DFT results

1. diamond cubic silicon [Fd-3m, No. 227], substitutional In impurity next to a substitutional Au impurity, charge +1, spin 1/2, about Cs symmetry, nucleus: Si with 3 Si at 2.33 to 2.37 Å and 1 Au at 2.43 Å, 4.15 Å from the atom with the most spin, mean of 2 alike: HSE (remark: rough, as it's sensitive to the k-mesh; the isotropic part lacks core polarization) principal ²⁹Si hyperfine value (smallest in size) -4.07 MHz, principal ²⁹Si hyperfine value (middle in size) -5.22 MHz, principal ²⁹Si hyperfine value (largest in size) -31.8 MHz
2. reaction TiCpCl3* → TiCpCl2* + Cl* on Al-terminated Al3Ti(110) precovered with 5.0 C2H5 per nm², A = 1.4 nm²: rev-vdW-DF2 (remark: the program warned about an electronic state; the layer rearranges into a higher form than its reference, and a lower one may exist) Ti-Cl distance in the transition state (breaking bond) 3.11 Å, magnitude of the transition state's imaginary frequency (rigid slab) 59 cm-1, zero-point correction to the forward barrier -0.03 eV
3. zincblende gallium phosphide [F-43m, No. 216], Cr dopant on a Ga site, charge -2, spin 5/2, about Td symmetry, nucleus: Ga with 4 P at 2.31 to 2.38 Å, 3.83 Å from the atom with the most spin, mean of 12 alike: r²SCAN on HSE06 geometries net spin on the atom (in its Voronoi cell) 0.029 electrons
4. the reaction CHNH* → CNH* + H* on Al-terminated Ni2Al3(10-11): RPBE//rev-vdW-DF2 (remark: not checked against measurements) reaction energy (each species adsorbed separately) 0.84 eV
5. tin on the gallium site near the interface of a-HfO2 on a-InGaZnO4, z = 1.1 Å into a-InGaZnO4 (z = 0 at interface 1), bonding neighbors: 5 O: HISS (remark: one site in one model; shallow levels aren't counted; a lower state of another sort isn't counted) stable charge across the gap of amorphous InGaZnO4 1 e
6. TiN(001)/monoclinic HfO2(010)/TiN(001) capacitor, Hf atom (bonded to 6 O at 2.04 to 2.37 Å and 1 N at 2.63 Å; 2.3 Å from the defect's centre; 2.7 Å into the monoclinic HfO2(010) from the electrode's outer plane) at an O vacancy (2.2 Å into the monoclinic HfO2(010) from the electrode's outer plane) in a stack: r²SCAN ΔSCF (remark: atoms' shifts narrowly missed their lab check; one small model of the interface; the stack has a lower, rebuilt form; a final state screened by an electron from the metal, up to 1 eV under the poorly screened one; the oxide's binding energies are probably too high) difference of the Hf 4f binding energy from that of gaseous HfF4 (the solid's counted from the Fermi level, and the gas's from the vacuum level) -8.23 eV
7. clean (110) surface of InP, O atom (bonded to 2 H, and to In of the surface) of intact adsorbed H2O, surface coverage 0.68 nm⁻²: r²SCAN ΔSCF on r²SCAN+rVV10 geometries (remark: its lab check passed, but had no case like this) core-level O 1s binding energy (from the vacuum level of the adsorbate-free surface, calibrated to one measured line) 538.29 eV
8. amorphous Ga-Zn oxide (Ga:Zn = 2:1), Ga atom (neighbours O at 1.82, 1.84 and 1.88 Å; H at 1.58 Å; nearest metal Zn at 2.90 Å; 1.58 Å from the defect) at an O vacancy with one H 4.1 Å away (charge -1; as H on metal; the missing O was bonded to 2 Ga and 1 Zn; the metals nearest to the vacant site are Zn at 1.3 Å, Ga at 1.4 Å, Ga at 2.5 Å, Ga at 3.3 Å and Ga at 3.7 Å): LAK ΔSCF on r²SCAN geometries (remark: not checked against measurements; a learned potential made the glass; metals trap two of the electrons; includes a lasting rearrangement of the glass; without the cell's charged background, about 0.2 eV higher per unit of positive charge) core-level Ga 2p binding-energy shift (relative to its element's mean in the defect-free film) -0.11 eV
9. the reaction HfI4* → HfI3* + I* on Si-terminated HfSi(210) (axes b < c < a): RPBE//rev-vdW-DF2 (remark: this method puts whole depositions too far uphill) reaction energy (each species adsorbed separately) -0.16 eV
10. tetragonal BaTiO3 [P4mm], interstitial Li, with the pure elements as reservoirs: r²SCAN with HSE06 band edges (remark: the perfect host is probably unstable at 0 K; a lower state may be missing; not checked against measurements) formation energy with Fermi level in mid gap -1.01 eV, most stable charge with Fermi level in mid gap 1 e
11. reaction AlH2(Me-amd)* → AlH2* + Me-amd* on Al/Cu-terminated θ-CuAl2(101), Me-amd: N,N'-dimethylacetamidinate: r²SCAN+rVV10//rev-vdW-DF2 (remark: the same calculation in rev-vdW-DF2 missed its lab check; the top lies below the separated reactants or products) activation barrier from the adsorbed reactant 0.35 eV, energy of the transition state relative to the gas-phase reactant -1.53 eV
12. SiO2 (amorphous, 4.1 surface OH per nm²), surface O atom (bonded to Si, and to Si of the adsorbate; 0.4 Å below the adsorbate-free surface's top heavy atom) beside the adsorbed product of the step O-SiMe(OMe)2* + H2O → O-SiMe(OH)(OMe)* + MeOH (earlier: SiMe(OMe)3 binds at O-H and loses OMe as MeOH), surface coverage 0.69 nm⁻²: HSE06 ΔSCF on r²SCAN+rVV10 geometries (remark: its lab check passed, but had no case like this; one small patch, and a learned potential made the glass; the surface is metastable, as it has a lower form; the product may have lower forms) core-level O 1s binding energy (from the vacuum level of the adsorbate-free surface, calibrated to one measured line) 537.93 eV, core-level O 1s binding-energy shift (relative to the substrate's own line) -0.24 eV
13. formation of Ru(CO)3* and CO* from Ru(CO)4* on the Al-terminated (100) face of RuAl precoated with aluminum at 14.9 at./nm², A = 1.07 nm²: rev-vdW-DF2 (remark: this method missed its lab check on clean surfaces' barriers; the layer is metastable; the clean surface's value is doubtful) energy of the transition state less that on the clean surface, both relative to the gas -0.08 eV
14. cubic yttria [Ia-3, No. 206], native O interstitial next to a Hf dopant on an Y site, charge -1, on the Y site with 6 O at 2.25 to 2.33 Å, atom: Hf with 7 O at 2.06 to 2.45 Å, part of the defect: r²SCAN Bader charge of Hf (ground state) 2.63 e
15. reaction Al(acac)Cl* → Al(acac)* + Cl* on Al/Cu-terminated η2-CuAl(001) (axes b < c < a), acac: acetylacetonate: harmonic transition-state theory on rev-vdW-DF2 (remark: this method missed its lab check on barriers) log10 of the forward rate constant in s⁻¹ (200 °C) 5.8, log10 of the forward rate constant in s⁻¹ (300 °C) 7.0, log10 of the forward rate constant in s⁻¹ (400 °C) 7.8, log10 of the backward rate constant in s⁻¹ (300 °C, per site at unit coverages) 11.3
16. hexagonal La2O3 [P-3m1], Hf on La's site next to a vacancy of La, charge -1, spin 1/2, about C1 symmetry, nucleus: La with 7 O at 2.36 to 2.86 Å, 2.86 Å from the atom with the most spin: r²SCAN on HSE06 geometries (remark: this charge is never the stable one; not fully relaxed) net spin on the atom (in its Voronoi cell) -0.009 electrons
17. single magnesium adatom at the B-type step edge, with its triangular microfacet, on aluminum (111): GGA-PBEsol (remark: the same calculation in r2SCAN+rVV10 missed its lab check on barriers) hopping barrier on the upper terrace 0.052 eV, hopping barrier along the step's foot 0.254 eV, barrier for descending the step by a hop, from its upper edge 0.166 eV, Ehrlich-Schwoebel barrier by a hop (descent saddle less terrace saddle) 0.187 eV, barrier for descending the step by exchange, from its upper edge 0.037 eV, Ehrlich-Schwoebel barrier by exchange (descent saddle less terrace saddle) 0.058 eV
18. MgZnO2 [Pmc21, No. 26], Cu dopant on a Zn site, ordered phase of the alloy: DD-RSH-CAM (remark: this charge state isn't settled) distance from the Cu atom to its nearest neighbour, O (charge +3) 1.81 Å, displacement of the Cu atom from the lattice site (charge +3) 0.86 Å, distance from the Cu atom to its nearest neighbour, O (charge +1) 1.85 Å, displacement of the Cu atom from the lattice site (charge +1) 0.05 Å, distance from the Cu atom to its nearest neighbour, O (charge 0) 1.93 Å, displacement of the Cu atom from the lattice site (charge 0) 0.04 Å
19. amorphous Si2N2O terminated with 1.7 NH2, 3.4 OH and 3.4 NH groups per nm², etch step (*O)SiF3 + HCl(g) → *OH + SiClF3(g) (HCl breaking the last Si-O back bond; once the site has reacted with 2 HF; the site also has a dative bond to *NH2), at the Si coordinated before reaction to three F (1.64, 1.64, 1.67 Å), one N (1.75 Å) and one O (1.77 Å), the 1.77 Å bond breaking, 1.18 nm² cell: RPBE//r²SCAN+rVV10 (remark: not checked against measurements; includes a rearrangement after desorption; its edge-sharing tetrahedra may be unusually reactive; one patch of a glass that a learned potential made; one site of one small amorphous model; the by-product is still bonded; the reference surface relaxed to a lower form; the surface is metastable, as it has a lower form) desorption energy of the gaseous product -1.38 eV
20. amorphous In-Ga oxide (In:Ga = 1:2), O atom (bonded to 1 In and 2 Ga; 3.58 Å from the defect) at interstitial H (charge -1; as a hydroxyl; nearest metals Ga at 2.5 Å, In at 2.6 Å, Ga at 2.8 Å, In at 2.9 Å and Ga at 2.9 Å): r²SCAN (remark: such values missed their lab check; a learned potential made the glass; metals trap two of the electrons, and in HSE06 such forms are almost never as stable as charge +1; includes a lasting rearrangement of the glass) quadrupole coupling C_Q of ¹⁷O 5.39 MHz, field-gradient asymmetry η 0.30
21. Ca-substituted polar orthorhombic HfO2 with Ca on 3.12% of cation sites, having compensating vacancies on 1.56% and uncompensated vacancies on 3.12% of its O sites, no applied stress, one quasirandom Hf31CaO61 supercell, single-domain homogeneous reversal by way of the T phase (P4_2/nmc): LDA (remark: the same calculation in r2SCAN+rVV10 missed its lab check; probably an upper bound; real films switch at far lower fields) intrinsic coercive field from the path's steepest slope (forward) 13.8 MV/cm, intrinsic coercive field from the path's steepest slope (backward) 10.7 MV/cm
22. Pt(001)/P4mm-BaTiO3(001)/Pt(001) junction in short circuit, 17 cation planes thick, ending in TiO2, fcc Pt strained to fit the film, abrupt single-domain model, with Nb in place of all the outermost cations at its top interface, polarized toward the top interface, reached by spontaneous reversal from the opposite polarity: LDA on r²SCAN+rVV10 geometries (remark: not checked against measurements; a band edge may be pinned at the Fermi level) out-of-plane electric field in the film (negative if it opposes the polarization) 0.4 MV/cm
23. (11-20) face of 4H-SiC, initially bare, after uptake of 11.2 F per square nanometre, removal of one surface atom as SiF4(g), cell area 1.07 nm²: HSE06//r²SCAN+rVV10 (remark: not checked against measurements; a rebuilt layer, which a real surface needn't reach; an upper bound) removal energy (at the easiest site found, with any ligands taken from the surface) 2.82 eV
24. first transition state for Ge-Si bond breaking in aqueous etching of SiGe (cluster model GeH(SiH3)(OH)-SiH3, H2O attack assisted by H3PO4), 3 further explicit waters, etchant at 1 mol/L, direct path with no adduct; at this point: Ge-O forms, Ge-Si breaks and H transfer: B3LYP-D4/C-PCM Ge-Si distance (bond to the leaving group) 3.498 Å, magnitude of the imaginary frequency 62 cm-1, Ge-O distance (forming bond) 1.850 Å, angle between the forming bond and the bond to the leaving group 170 degrees
25. ditantalum nitride (Ta2N) [P-31m, No. 162], vacancy-assisted Cd migration, occupying the Ta lattice site, associated with a missing Ta atom: r²SCAN (remark: this method missed its lab check) activation energy of diffusion at a fixed vacancy concentration 3.51 eV
26. bond-breaking step HCOOH* → COOH* + hydrogen adatom on molybdenum (110) with a preadsorbed (CH3)3CN density of 1.7 nm⁻², A = 1.75 nm²: optB88-vdW//rev-vdW-DF2 (remark: not checked against measurements) reaction energy (each species adsorbed separately) -0.46 eV
27. gallium on the silicon site near the interface of a-SiO2 on a-InGaZnO4, z = 0.1 Å into a-SiO2 (z = 0 at interface 1), bonding neighbors: 4 O: HISS (remark: one site in one model; involves a charge at which the stack's own anions bond to each other; not converged with the cell's size; the same calculation in HSE06 missed its lab check) transition level above valence band of amorphous InGaZnO4 (+1/0) 0.42 eV
28. subsurface interstitial F under the W(110) surface, the most weakly bound atom of an adsorbed layer of 10.5 F atoms/nm² (6 per cell), with the others left on the surface, most stable site up to 2.15 Å deep: r²SCAN+rVV10 on rescaled rev-vdW-DF2 geometries (remark: the same calculation in rev-vdW-DF2 missed its lab check on pure metals) energy relative to F on the surface 5.27 eV
29. clean Rh(111), band of the antisymmetric deformation of CH3 bonded to C (the higher in wavenumber of 2 such; 3 modes per cell) at the reacting site after the step ZnEt2 → ZnEt* + Et*, simulation cell of 1.0 nm²: r²SCAN+rVV10 (remark: such values missed their lab check in r2SCAN+rVV10; the product may have lower forms) harmonic wavenumber (intensity-weighted mean) 1471 cm-1, harmonic wavenumber with D in place of H 1060 cm-1
30. the gas-phase dissociation PCl2(NiPr2) → PCl2 + NiPr2: B2GP-PLYP-D3(BJ)//ωB97X-D3(BJ) (remark: not checked against measurements) bond dissociation energy at 0 K 3.10 eV
31. a-InZnO (In:Zn = 2:1), In atom (neighbours O at 2.03, 2.10 and 2.14 Å; nearest metal In at 3.08 Å; 2.28 Å from the defect) with the most spin in its sphere at an O vacancy holding one H (charge 0; as H on metal; the missing O was bonded to 3 In; nearest metals In at 1.8 Å, In at 2.3 Å, In at 2.3 Å, Zn at 3.1 Å and In at 3.5 Å): r²SCAN (remark: not checked against measurements; a learned potential made the glass; it may ionize in a larger cell; this method's Ga and In couplings were 30 to 70% too small in two measured radicals; the isotropic part lacks core polarization; this form is never the stable one in HSE06) isotropic ¹¹⁵In hyperfine coupling 2315 MHz, principal ¹¹⁵In hyperfine value (smallest in size) 2247 MHz, principal ¹¹⁵In hyperfine value (middle in size) 2250 MHz, principal ¹¹⁵In hyperfine value (largest in size) 2447 MHz
32. As vacancy plus Cl close to the interface between Al2O3 and the cation-terminated (001) face of In0.5Ga0.5As, depth 2.0 Å in In0.5Ga0.5As from interface 1, upper cation-terminated In0.5Ga0.5As(001)/Al2O3 interface: r²SCAN (remark: one site in one model; includes a wider rearrangement of the stack; not checked against measurements) binding energy (positive if bound) relative to a free Cl atom (charge +1 before and after) 2.95 eV, binding energy (positive if bound) relative to a free Cl atom (charge 0 before and after) 3.29 eV, binding energy (positive if bound) relative to a free Cl atom (Fermi level at the VBM of In0.5Ga0.5As) 3.62 eV, binding energy (positive if bound) relative to a free Cl atom (Fermi level at mid-gap of In0.5Ga0.5As) 3.52 eV, binding energy (positive if bound) relative to a free Cl atom (Fermi level at the CBM of In0.5Ga0.5As) 3.43 eV